transition-state theory on r2SCAN+rVV10 (no better than guessing on published processes) run on amorphous MoO3 with 4.1 OH per nm² (a model of molybdenum's native oxide) versus amorphous Si3N4 with 4.3 NH2 and 4.3 NH per nm², initial uptake of bis(acetylacetonato)dioxomolybdenum with no inhibitor, precursor at 10 Pa (remark: this method missed its lab check on sticking probabilities; first steps on ideal surfaces, not a film's selectivity; one patch of a glass that a learned potential made; the limits are for a further step that takes 1 s or no time; the slab has a lower form; this approach missed its lab check on selectivity; uptake on Si3N4 may be too low; uptake on oxidised Mo is rough) finished: log₁₀ of uptake rate on oxidized Mo over Si3N4 (lower limit, 250 °C) = -8.2, log₁₀ of uptake rate on oxidized Mo over Si3N4 (lower limit, 350 °C) = -7.0, log10(r_ox-Mo/r_Si3N4) upper bound (250 °C) = 2.2, log10(r_ox-Mo/r_Si3N4) upper bound (350 °C) = 0.5